{"compound": "ordered Sc0.5Ga0.5N", "space_group": "#166", "system": "(10-10) facet, 3.6 Å film", "method": "DFT (LDA)", "conduction band minimum below the vacuum level [eV]": 3.86}
{"compound": "Al2PSb", "space_group": "R3m", "system": "(11-20) surface, 8.3 Å film", "method": "DFT (PBE)", "conduction band minimum below the vacuum level [eV]": 4.18}
{"compound": "S1 Se1 W1", "space_group": "#164", "system": "2D form, 1 layer", "method": "WC", "remark": "doubtful", "conduction band minimum below the vacuum level [eV]": 3.30}
{"compound": "HfSiO4", "space_group": "I41/amd", "system": "(110) surface, 9.4 Å film", "method": "DFT (PBEsol)", "conduction band minimum below the vacuum level [eV]": 3.62}
{"compound": "C1 N4 Si2", "space_group": "#41", "system": "(100) facet, 11.1 Å film", "method": "HSE06@PBE", "conduction band minimum below the vacuum level [eV]": 2.32}
{"compound": "Mg1 P2 Si1", "space_group": "#33", "system": "(010) facet, 8.1 Å film", "method": "DFT (LDA)", "conduction band minimum below the vacuum level [eV]": 4.04}
{"compound": "Ge2 O6 Ti1", "space_group": "#5", "system": "(001) facet, 11.6 Å film", "method": "DFT (LDA)", "remark": "doubtful: the cells may differ in a second way, such as a distortion that only some of them made, so their differences needn't come from the stated change", "conduction band minimum below the vacuum level [eV]": 5.34}
{"compound": "ordered In0.25Ga0.75S", "system": "2D form", "method": "DFT (PBEsol)", "remark": "doubtful", "conduction band minimum below the vacuum level [eV]": 4.13}
{"compound": "Sb2 Se2 Sn1 Te2", "space_group": "#160", "system": "2D form, 2 layers", "method": "hybrid DFT (HSE06)", "remark": "doubtful: the step to a band edge, which was taken from another method's bands, may not hold here", "conduction band minimum below the vacuum level [eV]": 5.06}
{"compound": "HgZrS3", "space_group": "R-3c", "system": "(11-20) surface, 9.9 Å film", "method": "WC", "conduction band minimum below the vacuum level [eV]": 5.01}
{"compound": "Bi3 Sb3 Se4 Te5", "system": "2D form", "method": "hybrid DFT (HSE06)", "remark": "doubtful", "conduction band minimum below the vacuum level [eV]": 4.28}
{"compound": "Bi1 Na1 O2", "space_group": "#15", "system": "(001) facet, 7.2 Å film", "method": "DFT (PBE)", "conduction band minimum below the vacuum level [eV]": 3.02}
{"compound": "cotunnite (PbCl2)", "space_group": "Pnma", "system": "(010) surface, 4.5 Å film", "method": "DFT (r2SCAN)", "conduction band minimum below the vacuum level [eV]": 3.76}
{"compound": "O3 Sc2", "space_group": "#12", "system": "(100) facet, 22.5 Å film", "method": "hybrid DFT (HSE06)", "conduction band minimum below the vacuum level [eV]": 2.01}
{"compound": "Cd1 H2 Sn1 Sr1", "space_group": "#156", "system": "(11-20) facet, 7.1 Å film", "method": "DFT (r2SCAN)", "conduction band minimum below the vacuum level [eV]": 3.55}
{"compound": "corundum-type In2O3", "space_group": "R-3c", "system": "(0001) surface, 4.8 Å film", "experiment": "In2O3 (Ia-3): electron affinity 4.5 eV", "method": "hybrid DFT (HSE06)", "conduction band minimum below the vacuum level [eV]": 3.92}